Nb<sub>3</sub>VCN<sub>3</sub> (Pmm2, No. 25), +2% uniaxial deformation along [010], cell otherwise fixed; PET-OMAD-S (machine-learned potential); energy relative to the unstrained cell: 7.039 meV/atom; uniaxial stress, positive in tension: 10.61 GPa
silver orthoborate (R32, No. 155), -1.2% strain applied along the [0001] axis; DFT-LDA; energy relative to the unstrained cell: 0.383 meV/atom; uniaxial stress, positive in tension: -0.808 GPa
MnP-type nickel monosilicide, +1.2% (100) biaxial strain; PET-OMAD-S (machine-learned potential); energy relative to the unstrained cell: 2.149 meV/atom; mean in-plane stress, positive in tension: 2.447 GPa
GaAl3N4 (Pm), +1.5% biaxial strain in the (001) plane; SevenNet-0 (machine-learned potential); energy relative to the unstrained cell: 5.291 meV/atom; mean in-plane stress, positive in tension: 5.141 GPa